Calculated properties

Compound, Symmetry, Method, n(0), High-frequency dielectric constant, Index of refraction n for 589 nm light, Birefringence in the long-wavelength limit, Birefringence at a wavelength of 589 nm, Abbe number Vd
TiLaTlO4, P4/nmm, r²SCAN+rVV10 shifted to the HSE06 gap, 2.32, 5.39, 2.43, 0.016, 0.002, 16